DFT-r2SCAN gives tapiolite ferrous tantalate a calculated density of 8.21 g/cm^3, a signed distance to the hull of all other phases (positive above) of -14 meV per atom and an E_coh of 6.92 eV per atom. When it is measured, the density is 7.8 g/cm³ (skogbolite, tetragonal, specific gravity of mineral).